Compound & Symmetry & System & Functional & Remark & Result & measured \\
\hline
Co$_{2}$Si$_{2}$Tm & I4/mmm, tetragonal & - & r2SCAN meta-GGA & - & elongation of the Wulff shape 1; equilibrium crystal shape (ECS) flatness 1.271; fraction of the Wulff shape covered by the predominant {hkl} family 33 %; area-averaged γ of the equilibrium crystal shape (ECS) 2.15 J m-2; E$_f$ of a 5 nm nanoparticle -0.542 eV atom⁻¹; sphericity of the Wulff shape 0.95 & - \\
UCo$_4$B & P6/mmm & (0001) face & r2SCAN meta-GGA & - & E$_{surf}$ 2.3 J m-2 & - \\
beta-HfNBr & - & - & r2SCAN+rVV10 & - & ρ 8.23 g/cm^3; formation energy ΔE$_{cp}$ relative to the most competing phases -157 meV atom⁻¹; cohesive energy 6.27 eV atom⁻¹ & - \\
YZrRu2 & P4/mmm & - & DFT (PBEsol) & - & average volume per atom 18 Å^3/atom & - \\
ZrVGe & P4/nmm & - & r2SCAN meta-GGA & - & shear modulus G 82 GPa; Young's modulus E 206 GPa & - \\
Nd$_3$Au$_3$Bi$_4$ & I$\bar{4}$3d & - & r2SCAN+rVV10 & - & electron effective mass 0.20 m_e & - \\
TaTeS & P21/m & - & r2SCAN meta-GGA & - & average volume per atom 25 Å^3/atom & - \\
Cu16Hg7ReSi8Te24S8 & Cm & - & r2SCAN meta-GGA & the magnetic order is undecided & net magnetic moment μ 0.0 μB/atom & - \\
Pb$_2$SbI & R$\bar{3}$m & H interstitial defect & the study of a defect (r2SCAN+rVV10, against HSE06's band edges) & - & defect formation energy (DFE) with E$_F$ at the center of the band gap, under defect-favoring growth conditions 1.46 eV & - \\
Ag3Cd2F7 & Cmc21 & - & DD-r2SCANH with spin-orbit coupling & - & difference between the lowest direct and fundamental band gaps (E$_{dir}$ − E$_g$) in DD-r2SCANH 0.09 eV & - \\
HgZnSiS4 & I-4 & - & HSE06 hybrid DFT & - & calculated electronic band gap 2.9 eV & - \\
TlMo$_3$Se$_3$ & P6$_3$/m & - & r2SCAN meta-GGA & - & bulk elastic modulus 41 GPa & - \\
Cu$_2$GeTeS$_2$ & Cmc2$_1$ & - & r2SCAN meta-GGA & - & ρ 5.20 g/cm^3; formation energy ΔE$_{cp}$ relative to the most competing phases 40 meV atom⁻¹; cohesive energy 3.59 eV atom⁻¹ & - \\
Ga2Te3 & Cc & - & HSE06 hybrid DFT & - & calculated electronic band gap 1.4 eV & Ga2Te3 (sphalerite, F-43m): band gap 1.35 eV (298 K) \\
Ca$_7$MgZn$_8$O$_{16}$ & Cm & - & r2SCANh & - & calculated electronic band gap 3.4 eV & - \\
SrPbS$_2$ & R$\bar{3}$m & (10$\bar{1}$1) face & r2SCAN meta-GGA & - & E$_{surf}$ 0.5 J m-2 & - \\
Ta$_5$Nb$_4$ & Fmmm & - & r2SCAN meta-GGA & - & net magnetic moment μ 0.0 μB/atom & - \\
SrCd$_2$As$_2$ & P$\bar{3}$m1 & - & r2SCAN+rVV10 & - & bulk elastic modulus 55 GPa & - \\
Sc$_4$InN$_3$ & P6$_3$/mmc & (10$\bar{1}$2) face & r2SCAN meta-GGA & - & E$_{surf}$ 1.7 J m-2 & - \\
Li$_2$PdGe & F$\bar{4}$3m & - & r2SCAN+rVV10 & - & bulk elastic modulus 85 GPa & - \\
TaRh$_7$ & P4/mmm & - & r2SCAN meta-GGA & the magnetic order is undecided & net magnetic moment μ 0.1 μB/atom & - \\
MgS$_2$ & Pa$\bar{3}$ & - & r2SCAN meta-GGA & - & ρ 2.59 g/cm^3; formation energy ΔE$_{cp}$ relative to the most competing phases 2 meV atom⁻¹; cohesive energy 3.64 eV atom⁻¹ & - \\
pyrochlore Gd$_2$Hf$_2$O$_7$ & - & - & an estimate of Ce³⁺'s light (r2SCAN+U ΔSCF and a learned potential's force constants) & - & estimated Ce³⁺ Stokes shift 0.17 eV; estimated PL linewidth of each Ce(III) doublet component at T = 300 K 166 meV & - \\
Sc$_3$AlTiGe$_3$O$_{14}$ & R$\bar{3}$m & NSP calculation & r2SCAN meta-GGA & - & average volume per atom 10 Å^3/atom & - \\
PbSn$_2$Ge & I$\bar{4}$2d & - & r2SCAN+rVV10 & - & calculated electronic band gap 0.0 eV & - \\
SrMg$_3$Zn$_{12}$Se$_{16}$ & I$\bar{4}$m2 & - & r2SCANh & - & average volume per atom 24 Å^3/atom & - \\
L10 CoPt & P4/mmm & (101) face & RPBE & on (101), C next to Pt, H to Co and Pt & DFT-RPBE energy of side-by-side CH$_4$ dissociation products 0.82 eV & - \\
Pb$_2$ZrTiO$_6$ & P4mm & - & r2SCAN+U & the crystal is unstable & reaction energy for O$_2$ evolution 4.87 eV per molecule & - \\
PtSeS & P3m1 & - & HSE06 hybrid DFT & - & calculated electronic band gap 0.6 eV & - \\
TiWRe & Cmcm & - & r2SCAN+rVV10 & - & average volume per atom 15 Å^3/atom & - \\
TeOF$_2$ & P2$_1$ & - & r2SCAN+rVV10 & - & bulk elastic modulus 29 GPa & - \\
C15b CaMgNi$_4$ & - & (110) face & r2SCAN meta-GGA & - & E$_{surf}$ 1.5 J m-2 & - \\